DFT results

Compound	Symmetry	System	Method	Result
Ta$_{3}$IrK$_{2}$O$_{12}$	#166	Mössbauer hyperfine parameters of 193Ir	DFT (r2SCAN)	δ(Ir) relative to metallic Ir 1.38 mm/s
Cu$_{3}$CoHf$_{4}$	#25	-	DFT (r2SCAN)	Hf 5d electron count per atom (filled states) 3.2; occupied Hf 5d band center relative to the Fermi level -2.22 eV; Co 3d electron count per atom (filled states) 7.8; occupied Co 3d band center relative to the Fermi level -2.12 eV; Cu 3d electron count per atom (filled states) 9.6; occupied Cu 3d band center relative to the Fermi level -3.83 eV
Ru$_{5}$VTi$_{4}$	#123	-	DFT (r2SCAN)	Fermi-level density of states 0.34 per eV per atom
EuSrI$_{2}$F$_{2}$	#99	-	hybrid DFT (HSE06)	calculated min. direct gap 3.63 eV; calculated electronic band gap E$_{g}$ with SOC included 3.33 eV